crystal & space group & case & method & remark & result \\
\hline
amorphous In-Ga-Zn-O (In:Ga:Zn = 1:3:6) & - & O atom (bonded to 1 Ga and 3 Zn; 2.65 Å from the defect) at an O vacancy holding one H (charge -1; as H on metal; the missing O was bonded to 2 Ga and 1 Zn; nearest metals Ga at 1.7 Å, Zn at 1.9 Å, Ga at 2.5 Å, Zn at 3.2 Å and Ga at 3.3 Å) & r2SCAN & not checked against measurements; a learned potential made the glass; it may ionize in a larger cell; metals trap two of the electrons, and in HSE06 such forms are almost never as stable as charge +1; without the cell's charged background, about 0.2 eV higher per unit of positive charge; with the core hole its sign may differ & initial-state oxygen 1s core-electron binding energy minus its mean value in the film without defects 0.14 eV; initial-state O 1s core-level binding energy shift relative to the same atom in the defect-free structure -0.25 eV \\
SiH(CH$_3$)$_3$(ads) on CH$_3$-precovered Mo(110) with a CH$_3$ areal density of 7.1 × 10^14 cm⁻² & - & lateral cell area: 1.12 nm² & rev-vdW-DF2 & this method missed its lab check on clean surfaces & surface binding energy of the adsorbate, E$_b$ (negative if bound) -0.34 eV \\
CuAl$_2$ intermetallic & I4/mcm, no. 140 & Co randomly substituted for Cu, 9% of Cu sites, equivalent to 2.9 per 100 total lattice sites & PBEsol & - & smallest nearest-neighbour separation between cobalt atoms 2.49 Å; smallest separation between any cobalt atom and its nearest copper neighbour 2.41 Å; smallest separation between any cobalt atom and its nearest aluminum neighbour 2.44 Å; smallest nearest-neighbour separation between copper atoms 2.36 Å; smallest separation between any copper atom and its nearest aluminum neighbour 2.50 Å; smallest nearest-neighbour separation between aluminum atoms 2.68 Å \\
gallium oxide Ga$_2$O$_3$ & R$\bar{3}$c, no. 167 & corundum structure, (0001)[2$\bar{1}$$\bar{1}$0] shear, all other stress components relaxed & r2SCAN & - & relative volume change at 1.4% shear strain 0.0 %; relative volume change at 3.5% shear strain 0.1 %; relative volume change at 7% shear strain 0.4 %; relative volume change at 10.5% shear strain 0.9 %; relative volume change at 12.2% shear strain 1.3 %; relative volume change at 14% shear strain 1.8 % \\
monolayer ZrSe2 on a polar monolayer of α-In2Se3-type In2S3 & - & 1×1 on 1×1 cells, the polar layer strained to fit, as the polar layer's dipole switches from away from ZrSe2 to toward it & rev-vdW-DF2 & not checked against measurements; rough, as the gap is nearly or fully closed & change in electrostatic potential discontinuity (vacuum above the slab minus vacuum below it) 2.813 V \\
zinc blende GaN with Be on 4.17% of the cation sites and Si on 4.17% of the cation sites & - & stress-free, one quasi-random Ga44Be2Si2N48 cell & HSE06 on r²SCAN+rVV10 geometries & not checked against measurements & energy referenced to the wurtzite polymorph 22.5 meV per formula unit \\
Al–N bond breaking in AlF$_2$(H$_2$O)-NHAl(OH)$_2$(H$_2$O) (AlN model cluster) by H$_2$O$_2$(aq) with its O–O bond retained & - & pathway other than the lowest located, new ligand first coordinates at the metal center, 3 additional waters treated explicitly, 1 molar etchant & LC-ωPBE-D3(BJ)/SMD//B3LYP-D4 & this method missed its lab check; rough, as a constrained structure stands in for a saddle; the metal has fewer neighbors than in many solids, so may react far more easily than its film; the metal may hold too few waters; ωB97M-V's barriers on metals are below measured ones; forms with a further bridge, which can be much lower, were left out & overall free-energy barrier ΔG‡ (25 °C, largest climb from the reactants or any earlier minimum) 67.2 kJ/mol \\
O-deficient site (V_O) with 2 H added, close to the a-Al$_2$O$_3$/a-SiO$_2$ interface & - & within non-crystalline SiO$_2$, 1.7 Å from interface no. 1 & r2SCAN & one site in one model; a metastable level in HSE06; the same calculation in HSE06 missed its lab check & thermodynamic charge-state transition energy (+1/0) measured from the valence band top of amorphous Al$_2$O$_3$ 1.07 eV \\
Nb & Im-3m & In on Nb's site at the 1/2⟨111⟩ edge dislocation, Burgers vector 1/2⟨111⟩, line along ⟨112⟩, glide plane (110), one defect per 8.0 Å of line & r²SCAN on PBEsol geometries & this method missed its lab check in other metals & defect–dislocation binding energy, positive for attraction 0.06 eV \\
amorphous In-Ga-Zn oxide (In:Ga:Zn = 1:4:1) & - & Ga atom (with a share of the trapped electrons; neighbours O at 1.89, 1.89 and 1.99 Å; nearest metal Ga at 2.43 Å; 1.57 Å from the defect) at an O vacancy (charge 0; the missing O was bonded to 3 Ga; nearest metals Ga at 1.5 Å, Ga at 1.6 Å, Ga at 2.6 Å, Ga at 3.5 Å and Zn at 3.5 Å) & HSE06 on r²SCAN geometries & such values missed their lab check; a learned potential made the glass & ⁷¹Ga quadrupolar coupling constant C_Q -23.1 MHz; quadrupolar asymmetry 0.78 \\
the reaction SiH3Cl* → SiH2Cl* + H* on Si-terminated tetragonal MoSi2(112) precovered with 16.9 F per nm² & - & 1.24 nm² cell & rev-vdW-DF2 & this method missed its lab check on clean surfaces' barriers; the surface itself rearranges; the layer rearranges into a higher form than its reference, and a lower one may exist; the layer has a lower arrangement that the search missed; may include a further rebuilding of the surface & transition-state energy relative to the separately adsorbed products 0.81 eV \\
B-O bond-breaking reaction of water with the borosilicate glass model B(OH)$_2$-OSi(OH)$_3$ in aqueous solution & - & 1 additional explicit water molecule(s), neat water, associative pathway & ωB97M-V/C-PCM//B3LYP-D4 & this method missed its lab check; the change with temperature is unreliable & log10 of the Eyring rate constant per bond (s⁻¹) in pure water at 80 °C -1.2; log10 of the Eyring rate constant per bond (s⁻¹) in pure water at 160 °C -0.1 \\